Calculated properties

With DFT (r2SCAN), we obtain for the (110) surface of HfNi2 (I4/mmm) (no spin) a specific surface energy of 1.8 J m⁻².

Calculations on Co3Al4 (R-3m) with DFT (r2SCAN) yield a volume per atom of 13 Å³/atom.

Calculations on cubic PtPbSe (P2_13) with DFT (r2SCAN) yield a shear modulus G of 48 GPa and an elastic modulus (E) of 125 GPa.

With G₀W₀@r2SCAN, we obtain for tetragonal ordered Mg0.2Zn0.8Te (I-4) (against: ZnTe) a calculated G0W0 band gap of 2.85 eV.

Calculations on Pt substituting for Ti (PtTi) in monoclinic ordered Hf0.25Ti0.75O2 (P2/c) with r2SCAN, against HSE06's band edges yield a donor CTL below the CB minimum of 3.20 eV, an E_A − E_V of 3.20 eV and a distance of the deepest charge transition level from the closer band edge of 1.24 eV.

With DFT (r2SCAN), we obtain for orthorhombic LiSbO3 (lithium metaantimonate) (Pnna) (remark: no self-trapped carrier was found) an E_ST (electron) of 0.00 eV and an electron self-trapping energy at a metal or metalloid site of 0.00 eV.

With DFT (r2SCAN), we obtain for tetragonal Zn2Mn6CN (P4/mmm) a density ρ of 6.45 g/cm^3, a signed distance to the hull of all other phases (positive above) of -7 meV/atom, an energy of cohesion of 3.72 eV atom⁻¹ and a density of states at the Fermi energy of 0.36 per eV per atom.

Calculations on monoclinic MoSn3Hg4Ag8Se16 (Cm) with r2SCAN+rVV10 yield a volume per atom of 27 Å³/atom.

With DFT (r2SCAN), we obtain for tetragonal TiErSi (P4/nmm) a volume per atom of 20 Å³/atom.

With DFT (r2SCAN), we obtain for monoclinic V15PaZn24O64 (Cm) an E_f of -2.2 eV atom⁻¹.

With DFT (r2SCAN), we obtain for the (011) surface of Mg2C3 (Pnnm) an ionization energy of 3.7 eV.

Calculations on the (112) facet of tetragonal Pb3Ge (P-4m2) with r2SCAN+rVV10 yield a specific surface energy of 0.4 J m⁻².

Calculations on orthorhombic NiZrSi (Pnma) with DFT (r2SCAN) yield an equilibrium crystal shape (ECS) elongation of 1.05, a degree of flatness of the equilibrium particle shape of 1.05, a dominant facet family's share of the equilibrium crystal shape (ECS) area of 22 %, a mean surface energy of the equilibrium morphology of 2.18 J m⁻², a ΔE_f (5 nm particle) of -0.681 eV atom⁻¹ and an equilibrium morphology sphericity of 0.95.

With hybrid DFT (HSE06), we obtain for cubic Sn6GeO8 (F-43m) an electron complexity factor (HSE06) of 3.9, a smallest principal electron effective mass (HSE06) of 0.49 m_0, an effective mass m* of electrons along the axis of largest mass from the HSE06 hybrid functional of 0.49 m_0, a minimum same-k energy spacing from the lowest conduction band to the next near the conduction band minimum in HSE06 of 1.17 eV, an assured n-type complexity factor calculated with the HSE06 hybrid functional of 3.9 and an assured electron DOS mass m_de calculated with the HSE06 hybrid functional of 1.21 m_0.

With DFT (r2SCAN), we obtain for the (101) surface of Ta3Nb2B6 (Cmmm) a WF of 4.2 eV.

With hybrid DFT (HSE06), we obtain for triclinic Cs7RbMg4(SeO4)8·24H2O (P1) a calculated electronic band gap of 6.2 eV.